Computed values

gaseous PdI, name: palladium monoiodide by ωB97X-D3(BJ) => r(Pd-I) 2.515 Å